{"compound": "Au₂Pd₅Zn", "space_group": "I4/mmm, no. 139", "system": "recoil-free γ-ray resonance absorption by gold-197", "method": "r2SCAN meta-GGA", "quadrupole splitting (Au) [mm/s]": 0.97, "field gradient Vzz (Au) [×10²¹ V/m²]": 8.89, "field gradient's asymmetry (Au)": 0.43}
{"compound": "tetragonal MgTa₂O₆(100)/tetragonal PbBrF(001) heterostructure", "method": "r2SCAN+rVV10 with HSE06 band edges", "remark": "this method missed its lab check", "conduction offset (film less substrate) [eV]": 0.27}
{"compound": "Sb(0001) on a Si₃N₄(10−10) (α-silicon nitride structure) substrate", "method": "r2SCAN+rVV10", "remark": "this method failed its lab check", "work of separation [J/m²]": 0.37, "work of adhesion (at most twice the metal's surface energy) [J/m²]": 0.37, "contact angle [degrees]": 76}
{"compound": "AgAuFePd", "space_group": "P4mm, no. 99", "method": "r2SCAN meta-GGA", "field gradient Vzz (Au) [×10²¹ V/m²]": 4.50, "field gradient's asymmetry (Au)": 0.00, "quadrupole coupling size (Au) [MHz]": 59.6, "highest NQR line (Au) [MHz]": 29.8}
{"compound": "Fe-P-B glass (12 at.% P and 10 at.% B, balance Fe)", "method": "r2SCAN meta-GGA", "remark": "a learned potential made the glass", "Young's modulus [GPa]": 148.963}
{"compound": "Au(001) on Mo2C(101) (ζ-Fe2N structure)", "method": "r2SCAN+rVV10", "work of separation [J/m²]": 2.91, "work of adhesion (at most twice the metal's surface energy) [J/m²]": 2.79, "contact angle [degrees]": 0}
{"compound": "Pd2PtAg", "space_group": "Cmmm", "method": "r2SCAN meta-GGA", "width of hyperbolic range [eV]": 0.00}
{"compound": "CuGdIr", "space_group": "Imma, no. 74", "system": "recoil-free γ-ray resonance absorption by iridium-193", "method": "r2SCAN meta-GGA", "quadrupole splitting (Ir) [mm/s]": -5.07, "field gradient Vzz (Ir) [×10²¹ V/m²]": -31.4, "field gradient's asymmetry (Ir)": 0.55}
{"compound": "trigonal AlPO₄(0001) on hexagonal Sc₂O₂S(0001)", "method": "r2SCAN+rVV10", "work of separation [J/m²]": 1.14, "interface dipole [eV]": 0.99}
{"compound": "Au₂CuZn₄", "space_group": "R-3m, no. 166", "method": "r2SCAN meta-GGA", "field gradient Vzz (Au) [×10²¹ V/m²]": 1.02, "field gradient's asymmetry (Au)": 0.00, "quadrupole coupling size (Au) [MHz]": 13.5, "highest NQR line (Au) [MHz]": 6.74}
{"compound": "O₁₉Sr₈V₆", "space_group": "C2, no. 5", "method": "r2SCAN+U shifted to the HSE06 gap", "direct absorption at 589 nm [per μm]": 18}
{"compound": "H₆LiMn₃O₂₄Se₈", "space_group": "R-3, no. 148", "system": "at 300 K", "method": "r2SCAN+U", "lattice thermal conductivity (c) [W/(m K)]": 1.3}